Relaxed structures from a DFT study of Fe on Au's site at the top of the slip by 1/6[11-2] on (111) in Au (Fm-3m)

They can include metastable forms and reference structures, such as a clean host or a free molecule. Learned potentials proposed many of the starting structures, and made any amorphous part.

A guest at one site (Au107Fe, net moment 3.3 μB), relaxed in r2SCAN with the slip held:
108
Lattice="8.7494 -5.0515 0 0 10.1029 0 0.802 0.4631 21.5242" pbc="T T T"
Au 5.833 -1.684 1.14
Au 8.769 -1.718 1.14
Fe 1.458 0.842 1.14
Au 4.338 0.842 1.138
Au 7.292 0.841 1.14
Au 2.898 3.336 1.138
Au 5.833 3.368 1.14
Au 8.768 3.399 1.141
Au 1.458 5.893 1.14
Au 4.374 5.894 1.14
Au 7.328 5.894 1.141
Au 2.897 8.453 1.14
Au 8.771 -3.38 3.466
Au 4.387 -0.848 3.523
Au 7.297 -0.844 3.515
Au 2.892 1.67 3.461
Au 5.828 1.681 3.514
Au 8.749 1.69 3.516
Au 1.459 4.223 3.523
Au 4.369 4.207 3.514
Au 7.28 4.203 3.525
Au 2.918 6.741 3.515
Au 5.838 6.732 3.516
Au 1.458 9.286 3.466
Au 7.297 -2.528 5.889
Au 2.913 0.002 5.878
Au 5.833 0 5.902
Au 8.749 0.001 5.902
Au 1.459 2.522 5.878
Au 4.368 2.522 5.886
Au 7.29 2.525 5.902
Au 2.917 5.051 5.902
Au 5.832 5.051 5.902
Au 8.754 5.054 5.88
Au 1.459 7.583 5.889
Au 4.376 7.577 5.902
Au 5.833 -1.684 8.292
Au 8.751 -1.685 8.284
Au 1.458 0.842 8.281
Au 4.372 0.841 8.284
Au 7.291 0.843 8.293
Au 2.915 3.365 8.284
Au 5.832 3.367 8.291
Au 8.751 3.37 8.284
Au 1.458 5.894 8.292
Au 4.375 5.893 8.293
Au 7.294 5.893 8.284
Au 2.916 8.421 8.284
Au 6.635 -2.905 10.745
Au 2.26 -0.378 10.742
Au 5.175 -0.377 10.746
Au 8.094 -0.381 10.745
Au 0.803 2.146 10.742
Au 3.719 2.147 10.743
Au 6.635 2.148 10.748
Au 2.261 4.67 10.746
Au 5.177 4.672 10.748
Au 8.093 4.673 10.743
Au 0.802 7.199 10.745
Au 3.717 7.2 10.745
Au 5.176 -2.062 13.137
Au 8.095 -2.065 13.138
Au 0.801 0.463 13.139
Au 3.718 0.464 13.141
Au 6.634 0.463 13.138
Au 2.261 2.988 13.141
Au 5.175 2.988 13.139
Au 8.094 2.99 13.139
Au 0.802 5.513 13.137
Au 3.718 5.514 13.138
Au 6.637 5.515 13.139
Au 2.26 8.043 13.138
Au 8.097 -3.746 15.528
Au 3.716 -1.219 15.527
Au 6.634 -1.221 15.519
Au 2.26 1.305 15.53
Au 5.174 1.306 15.528
Au 8.093 1.305 15.519
Au 0.803 3.828 15.527
Au 3.718 3.828 15.528
Au 6.636 3.831 15.521
Au 2.26 6.355 15.519
Au 5.177 6.356 15.519
Au 0.804 8.885 15.528
Au 6.634 -2.905 17.902
Au 2.26 -0.374 17.926
Au 5.171 -0.376 17.914
Au 8.092 -0.379 17.901
Au 0.806 2.145 17.926
Au 3.714 2.144 17.924
Au 6.636 2.147 17.902
Au 2.26 4.667 17.914
Au 5.178 4.673 17.902
Au 8.1 4.676 17.917
Au 0.802 7.198 17.902
Au 3.718 7.197 17.901
Au 5.171 -2.061 20.288
Au 8.081 -2.057 20.281
Au 0.827 0.477 20.343
Au 3.697 0.476 20.337
Au 6.63 0.466 20.288
Au 2.261 2.964 20.337
Au 5.188 2.995 20.279
Au 8.098 2.992 20.29
Au 0.801 5.508 20.288
Au 3.718 5.509 20.288
Au 6.64 5.518 20.29
Au 2.259 8.027 20.281

A guest at one site (Au107Fe, net moment 3.3 μB), relaxed in r2SCAN with the slip held:
108
Lattice="8.7494 -5.0515 0 0 10.1029 0 0.802 0.4631 21.5242" pbc="T T T"
Au 5.833 -1.685 1.141
Au 8.75 -1.684 1.144
Au 1.458 0.842 1.146
Au 4.375 0.841 1.143
Au 7.291 0.842 1.141
Au 2.916 3.368 1.143
Au 5.833 3.367 1.144
Au 8.748 3.369 1.147
Au 1.458 5.894 1.141
Au 4.375 5.894 1.141
Au 7.292 5.892 1.147
Au 2.916 8.42 1.144
Au 8.75 -3.37 3.533
Au 4.373 -0.841 3.529
Au 7.29 -0.842 3.524
Au 2.917 1.684 3.526
Au 5.836 1.683 3.525
Au 8.748 1.683 3.526
Au 1.458 4.207 3.529
Au 4.376 4.212 3.525
Au 7.295 4.212 3.539
Au 2.916 6.735 3.524
Au 5.831 6.734 3.526
Au 1.456 9.263 3.533
Au 7.279 -2.523 5.901
Au 2.897 0.02 5.931
Au 5.824 0.003 5.913
Au 8.749 -0.013 5.912
Au 1.466 2.499 5.931
Au 4.389 2.534 5.9
Au 7.297 2.528 5.917
Au 2.915 5.043 5.913
Au 5.838 5.056 5.917
Au 1.454 7.565 5.901
Au 4.363 7.583 5.912
Au 8.776 5.067 5.953
Au 5.827 -1.682 8.293
Au 8.779 -1.743 8.281
Fe 1.47 0.849 8.289
Au 4.322 0.847 8.3
Au 7.294 0.833 8.291
Au 2.895 3.319 8.3
Au 5.835 3.369 8.296
Au 8.777 3.409 8.302
Au 1.457 5.887 8.293
Au 4.369 5.9 8.291
Au 7.341 5.896 8.302
Au 2.88 8.475 8.281
Au 6.631 -2.903 10.741
Au 5.179 -0.378 10.743
Au 8.101 -0.396 10.728
Au 2.24 -0.348 10.69
Au 0.818 2.114 10.69
Au 6.64 2.142 10.741
Au 2.262 4.675 10.743
Au 5.174 4.679 10.741
Au 0.801 7.195 10.741
Au 3.708 7.214 10.728
Au 3.726 2.151 10.758
Au 8.089 4.67 10.754
Au 5.176 -2.063 13.129
Au 8.097 -2.064 13.125
Au 0.807 0.466 13.13
Au 3.715 0.457 13.128
Au 6.638 0.461 13.13
Au 2.253 2.989 13.128
Au 5.176 2.988 13.131
Au 8.095 2.988 13.136
Au 0.801 5.514 13.129
Au 3.718 5.518 13.13
Au 6.635 5.516 13.136
Au 2.26 8.044 13.125
Au 8.094 -3.746 15.515
Au 3.718 -1.221 15.513
Au 6.633 -1.221 15.515
Au 2.262 1.306 15.513
Au 5.178 1.306 15.514
Au 8.093 1.304 15.516
Au 0.802 3.83 15.513
Au 3.72 3.832 15.514
Au 6.633 3.83 15.515
Au 2.259 6.355 15.515
Au 5.176 6.357 15.516
Au 0.803 8.882 15.515
Au 6.634 -2.904 17.899
Au 2.26 -0.378 17.897
Au 5.175 -0.378 17.899
Au 8.092 -0.38 17.899
Au 0.803 2.147 17.897
Au 3.718 2.147 17.897
Au 6.636 2.148 17.9
Au 2.26 4.671 17.899
Au 5.178 4.673 17.9
Au 8.094 4.673 17.898
Au 0.802 7.197 17.899
Au 3.717 7.198 17.899
Au 5.178 -2.062 20.283
Au 8.095 -2.065 20.283
Au 0.802 0.463 20.285
Au 3.717 0.464 20.285
Au 6.636 0.462 20.282
Au 2.26 2.988 20.285
Au 5.176 2.988 20.283
Au 8.093 2.99 20.284
Au 0.803 5.515 20.283
Au 3.718 5.516 20.282
Au 6.635 5.513 20.284
Au 2.259 8.043 20.283

A guest at one site (Au107Fe, net moment 3.3 μB), relaxed in r2SCAN with the slip held:
108
Lattice="8.7494 -5.0515 0 0 10.1029 0 0.802 0.4631 21.5242" pbc="T T T"
Au 5.833 -1.686 1.141
Au 8.748 -1.685 1.144
Au 7.288 0.842 1.15
Au 8.752 3.369 1.146
Au 1.457 5.895 1.141
Au 4.374 5.891 1.15
Au 7.293 5.895 1.146
Au 2.915 8.419 1.144
Au 1.464 0.845 1.156
Au 4.375 0.843 1.151
Au 2.917 3.367 1.151
Au 5.83 3.366 1.152
Au 8.762 -3.364 3.536
Au 4.374 -0.857 3.518
Au 7.283 -0.842 3.531
Au 8.741 1.689 3.529
Au 1.445 4.216 3.518
Au 7.298 4.214 3.517
Au 2.913 6.728 3.531
Au 5.833 6.725 3.529
Au 1.468 9.27 3.536
Au 2.949 1.703 3.568
Au 5.81 1.692 3.558
Au 4.371 4.185 3.558
Au 7.295 -2.532 5.901
Au 2.95 0.046 5.908
Au 5.813 0.033 5.904
Au 8.749 0 5.903
Au 1.515 2.531 5.908
Fe 4.378 2.527 5.909
Au 7.234 2.52 5.899
Au 2.935 5.018 5.904
Au 5.799 5.005 5.899
Au 8.749 5.051 5.903
Au 1.455 7.583 5.901
Au 4.375 7.577 5.903
Au 5.838 -1.675 8.282
Au 8.759 -1.688 8.284
Au 1.446 0.835 8.299
Au 7.305 0.835 8.297
Au 4.375 0.867 8.258
Au 2.938 3.356 8.258
Au 5.805 3.351 8.251
Au 8.738 3.362 8.276
Au 1.468 5.893 8.282
Au 4.375 5.909 8.297
Au 7.281 5.887 8.276
Au 2.918 8.429 8.284
Au 6.634 -2.905 10.737
Au 2.261 -0.382 10.747
Au 5.179 -0.375 10.736
Au 8.096 -0.38 10.745
Au 0.8 2.149 10.747
Au 3.714 2.144 10.735
Au 6.632 2.151 10.735
Au 2.264 4.672 10.736
Au 5.179 4.668 10.735
Au 8.092 4.672 10.735
Au 0.801 7.198 10.737
Au 3.719 7.202 10.745
Au 5.177 -2.063 13.134
Au 8.091 -2.063 13.135
Au 0.799 0.462 13.133
Au 3.72 0.464 13.131
Au 6.635 0.464 13.132
Au 2.262 2.989 13.131
Au 5.178 2.99 13.128
Au 8.094 2.989 13.131
Au 0.802 5.515 13.134
Au 3.719 5.514 13.132
Au 6.635 5.515 13.131
Au 2.259 8.038 13.135
Au 8.094 -3.747 15.519
Au 3.719 -1.221 15.516
Au 6.634 -1.221 15.519
Au 2.261 1.305 15.515
Au 5.177 1.306 15.515
Au 8.091 1.305 15.518
Au 0.802 3.831 15.516
Au 3.72 3.83 15.515
Au 6.635 3.831 15.515
Au 2.259 6.356 15.519
Au 5.176 6.355 15.518
Au 0.802 8.883 15.519
Au 6.635 -2.905 17.902
Au 2.26 -0.378 17.902
Au 5.176 -0.376 17.901
Au 8.094 -0.378 17.901
Au 0.803 2.146 17.902
Au 3.718 2.147 17.902
Au 6.634 2.148 17.904
Au 2.262 4.67 17.901
Au 5.177 4.672 17.904
Au 8.092 4.672 17.902
Au 0.802 7.198 17.902
Au 3.719 7.199 17.901
Au 5.176 -2.062 20.283
Au 8.094 -2.063 20.284
Au 0.802 0.463 20.287
Au 3.718 0.465 20.289
Au 6.635 0.463 20.287
Au 2.261 2.988 20.289
Au 5.177 2.989 20.289
Au 8.093 2.989 20.29
Au 0.802 5.513 20.283
Au 3.719 5.514 20.287
Au 6.635 5.514 20.29
Au 2.26 8.041 20.284

A guest at one site (Au107Fe, net moment 3.3 μB), relaxed in r2SCAN with the slip held:
108
Lattice="8.7494 -5.0515 0 0 10.1029 0 0.802 0.4631 21.5242" pbc="T T T"
Au 5.827 -1.682 1.146
Au 8.737 -1.678 1.138
Au 7.286 0.845 1.145
Au 5.844 3.374 1.136
Au 8.755 3.371 1.147
Au 1.457 5.887 1.146
Au 4.375 5.888 1.145
Au 7.296 5.896 1.147
Au 2.916 8.406 1.138
Au 1.483 0.856 1.2
Au 4.353 0.855 1.195
Au 2.917 3.343 1.195
Au 8.786 -3.368 3.523
Au 4.355 -0.808 3.521
Au 7.291 -0.842 3.521
Fe 2.917 1.684 3.523
Au 5.796 1.684 3.52
Au 8.75 1.683 3.521
Au 1.478 4.176 3.521
Au 4.356 4.178 3.52
Au 7.291 4.21 3.522
Au 2.916 6.735 3.521
Au 5.833 6.736 3.521
Au 1.477 9.293 3.523
Au 2.917 0.025 5.848
Au 1.48 2.513 5.848
Au 4.351 2.512 5.844
Au 7.296 -2.529 5.897
Au 5.845 -0.006 5.904
Au 8.755 -0.002 5.896
Au 7.286 2.523 5.896
Au 5.828 5.049 5.896
Au 8.738 5.045 5.907
Au 2.917 5.065 5.904
Au 1.458 7.583 5.897
Au 4.375 7.583 5.896
Au 5.833 -1.685 8.291
Au 8.754 -1.687 8.278
Au 1.464 0.845 8.27
Au 4.371 0.844 8.268
Au 7.291 0.842 8.291
Au 2.916 3.363 8.268
Au 5.828 3.365 8.276
Au 8.75 3.368 8.293
Au 1.457 5.894 8.291
Au 4.375 5.893 8.291
Au 7.291 5.894 8.293
Au 2.916 8.424 8.278
Au 6.634 -2.904 10.747
Au 2.258 -0.377 10.736
Au 5.175 -0.374 10.738
Au 8.095 -0.38 10.744
Au 0.802 2.144 10.736
Au 3.719 2.147 10.734
Au 6.635 2.148 10.741
Au 2.264 4.669 10.738
Au 5.178 4.672 10.741
Au 8.092 4.672 10.747
Au 0.802 7.197 10.747
Au 3.719 7.2 10.744
Au 5.176 -2.061 13.136
Au 8.094 -2.063 13.134
Au 0.803 0.464 13.134
Au 3.719 0.464 13.132
Au 6.633 0.464 13.135
Au 2.261 2.988 13.132
Au 5.176 2.989 13.132
Au 8.093 2.989 13.139
Au 0.803 5.513 13.136
Au 3.718 5.512 13.135
Au 6.635 5.515 13.139
Au 2.261 8.041 13.134
Au 8.095 -3.746 15.521
Au 3.718 -1.218 15.519
Au 6.634 -1.22 15.519
Au 2.26 1.305 15.521
Au 5.176 1.306 15.523
Au 8.092 1.305 15.52
Au 0.804 3.829 15.519
Au 3.719 3.83 15.523
Au 6.633 3.829 15.521
Au 2.261 6.356 15.519
Au 5.176 6.356 15.52
Au 0.803 8.884 15.521
Au 6.635 -2.905 17.9
Au 2.262 -0.376 17.91
Au 5.175 -0.377 17.909
Au 8.092 -0.379 17.901
Au 0.805 2.147 17.91
Au 3.718 2.147 17.912
Au 6.632 2.148 17.91
Au 2.261 4.67 17.909
Au 5.176 4.67 17.91
Au 8.095 4.673 17.903
Au 0.802 7.199 17.9
Au 3.718 7.197 17.901
Au 5.176 -2.064 20.283
Au 8.093 -2.063 20.283
Au 0.809 0.467 20.299
Au 3.719 0.468 20.307
Au 6.629 0.466 20.296
Au 2.264 2.987 20.307
Au 5.172 2.986 20.306
Au 8.094 2.989 20.284
Au 0.801 5.515 20.283
Au 3.718 5.508 20.296
Au 6.636 5.515 20.284
Au 2.26 8.04 20.283

A guest at one site (Au107Fe, net moment 3.3 μB), relaxed in r2SCAN with the slip held:
108
Lattice="8.7494 -5.0515 0 0 10.1029 0 0.802 0.4631 21.5242" pbc="T T T"
Au 5.839 -1.686 1.133
Au 8.751 -1.671 1.141
Au 1.434 0.828 1.079
Au 4.37 0.839 1.132
Au 7.291 0.847 1.134
Au 2.911 3.365 1.132
Au 5.822 3.361 1.143
Au 8.749 3.392 1.085
Au 1.459 5.9 1.133
Au 4.38 5.891 1.134
Au 7.312 5.881 1.085
Au 2.929 8.413 1.141
Au 8.75 -3.372 3.496
Au 4.375 -0.842 3.52
Au 7.292 -0.841 3.521
Au 2.91 1.68 3.503
Au 5.832 1.683 3.52
Au 8.75 1.69 3.507
Au 1.459 4.21 3.52
Au 4.373 4.209 3.52
Au 7.296 4.212 3.498
Au 2.917 6.735 3.521
Au 5.838 6.733 3.507
Au 1.454 9.263 3.496
Au 7.294 -2.528 5.895
Au 2.913 0 5.893
Au 5.833 0 5.903
Au 8.75 0.001 5.902
Au 1.457 2.523 5.893
Au 4.373 2.525 5.9
Au 7.292 2.528 5.894
Au 2.916 5.051 5.903
Au 5.835 5.051 5.894
Au 8.75 5.052 5.891
Au 1.458 7.58 5.895
Au 4.376 7.577 5.902
Au 5.833 -1.685 8.292
Au 8.75 -1.686 8.292
Au 1.459 0.843 8.29
Au 4.373 0.842 8.291
Au 7.291 0.842 8.292
Au 2.916 3.366 8.291
Au 5.835 3.369 8.29
Au 8.749 3.369 8.289
Au 1.458 5.894 8.292
Au 4.375 5.893 8.292
Au 7.292 5.892 8.289
Au 2.915 8.421 8.292
Au 6.637 -2.906 10.748
Au 5.176 -0.378 10.748
Au 8.094 -0.38 10.748
Au 3.717 2.146 10.749
Au 6.635 2.148 10.748
Au 2.26 4.672 10.748
Au 5.178 4.672 10.748
Au 0.802 7.201 10.748
Au 3.718 7.199 10.748
Au 2.259 -0.378 10.751
Au 0.802 2.146 10.751
Au 8.092 4.672 10.75
Au 5.175 -2.062 13.138
Au 8.094 -2.066 13.145
Au 0.802 0.463 13.149
Au 3.716 0.464 13.146
Au 6.635 0.463 13.137
Au 2.26 2.986 13.146
Au 5.178 2.99 13.139
Au 8.095 2.991 13.147
Au 0.802 5.513 13.138
Au 3.719 5.515 13.137
Au 6.638 5.515 13.147
Au 2.258 8.042 13.145
Au 8.097 -3.749 15.544
Au 3.713 -1.218 15.532
Au 6.634 -1.221 15.519
Au 2.256 1.302 15.542
Au 5.178 1.305 15.52
Au 8.093 1.305 15.52
Au 0.802 3.825 15.532
Au 3.72 3.832 15.52
Au 6.642 3.835 15.537
Au 2.26 6.356 15.519
Au 5.176 6.356 15.52
Au 0.802 8.887 15.544
Au 6.623 -2.899 17.899
Au 5.172 -0.376 17.906
Au 8.092 -0.385 17.907
Au 6.64 2.15 17.908
Au 3.73 2.153 17.897
Au 2.26 4.667 17.906
Au 5.182 4.676 17.908
Au 0.801 7.185 17.899
Au 3.713 7.2 17.907
Au 2.239 -0.366 17.955
Au 0.802 2.122 17.955
Au 8.118 4.687 17.961
Au 5.177 -2.063 20.282
Au 8.113 -2.097 20.282
Fe 0.802 0.463 20.282
Au 3.682 0.463 20.28
Au 6.636 0.462 20.282
Au 2.242 2.957 20.28
Au 5.177 2.989 20.282
Au 8.112 3.02 20.284
Au 0.802 5.515 20.282
Au 3.718 5.516 20.282
Au 6.671 5.515 20.284
Au 2.241 8.074 20.282
